Simulation summary

rhombohedral In4P2AsSb (R3m, rhombohedral)
functional: revM06
calculated smallest direct gap: 1.166 eV

hexagonal Zr4GaZnC2 (P-6m2, hexagonal)
functional: PET-OMAD-S (machine-learned potential)
energy of formation: -0.70 eV per atom

cubic TiNbMoCu (F-43m, cubic)
functional: r2SCAN
lowest optical phonon at the zone centre (negative if imaginary): 173.6 cm⁻¹

hexagonal LaHf3 (P-6m2, hexagonal)
functional: SevenNet-l3i5 (machine-learned potential)
energy of formation: 0.11 eV per atom

hexagonal Ni2InSb (P-6m2, hexagonal)
functional: PET-OMat-S (machine-learned potential)
shear modulus (Hill average): 37.03 GPa
Young's modulus (Hill average): 99.64 GPa
elastic constant C11: 140.7 GPa
elastic constant C12: 99.53 GPa
elastic constant C13: 81.57 GPa
elastic constant C33: 160.5 GPa

cubic Mg6In2N (Fm-3m, cubic)
functional: SG4
remark: doubtful
density of states within about 0.2 eV of the Fermi level: 0.380 states/eV per atom

tetragonal YCo2P2 (I4/mmm, tetragonal), -2.4% biaxial strain in the (100) plane
functional: SevenNet-l3i5 (machine-learned potential)
energy relative to the unstrained cell: 15.45 meV/atom
mean in-plane stress, positive in tension: -7.877 GPa

LaAuGa2 (R-3m)
functional: r2SCAN
resistivity times mean free path, ρλ (in the basal plane): 13.69 10⁻¹⁶ Ω m²
resistivity times mean free path, ρλ (along c): 22.50 10⁻¹⁶ Ω m²

monoclinic Bi2S2ICl (Pm, monoclinic)
functional: rVV10
highest zone-centre vibration of the computed cell: 240.6 cm⁻¹
energy of mixing from BiSCl and BiSI in the P3m1 structure: 7.026 meV/atom

Ag4Zn2InGa (Cmmm)
functional: rev-vdW-DF2
density of states within about 0.4 eV of the Fermi level: 0.295 states/eV per atom

trigonal PtGe (P3m1, trigonal), on the lattice of SnGe
functional: r2SCAN
mean distance to the nearest neighbour: 2.515 Å
mean distance from the Pt site to its 4 nearest neighbours: 2.648 Å

orthorhombic Sr2Ag3 (Immm, orthorhombic), on the lattice of Sr2Pd3
functional: AM05
density of states within about 0.2 eV of the Fermi level: 0.502 states/eV per atom

monoclinic CsKBe2Br6 (Cm, monoclinic), -1.5% biaxial strain in the (100) plane
functional: SevenNet-l3i5 (machine-learned potential)
energy relative to the unstrained cell: 1.197 meV/atom
mean in-plane stress, positive in tension: -0.382 GPa

rhombohedral InAl4N5 (R-3m, rhombohedral), +0.8% biaxial strain in the (0001) plane
functional: r2SCAN
energy relative to the unstrained cell: 2.470 meV/atom
mean in-plane stress, positive in tension: 5.186 GPa

rhombohedral Al2PAs (R3m, rhombohedral)
functional: GFN1-xTB (tight binding)
volume: 21.4 Å³ per atom

hexagonal Ga2O (P63mc, hexagonal)
functional: MACE-MPA-0 (machine-learned potential)
volume: 17.7 Å³ per atom

triclinic BeAg2GeTe3Se (P1, triclinic), +3% biaxial strain in the (001) plane
functional: HSE06
lowest optical phonon at the zone centre (negative if imaginary): 29.02 cm⁻¹

Sc3AuZn3Si2 (P-62m)
functional: PBEsol
energy of formation: -0.72 eV per atom

rhombohedral PtSe (R3m, rhombohedral)
functional: HSE06
energy of formation: -0.22 eV per atom

rhombohedral Hg4BeS4Se (R3m, rhombohedral)
functional: HSE06
volume: 24.1 Å³ per atom

Hg2Mg3S2Te3 (Imm2)
functional: r2SCAN
volume: 29.7 Å³ per atom

rhombohedral In3AlN4 (R3m, rhombohedral)
functional: HSE06
remark: without LO-TO splitting
top optical phonon: 768 cm⁻¹

trigonal Ba3SrTaNbSe9 (P3m1, trigonal)
functional: TASK
hole mass (harmonic mean over directions): 0.688 m_e

orthorhombic RhAsTe (Pmn21, orthorhombic)
functional: PET-OMAD-S (machine-learned potential)
bulk modulus: 120 GPa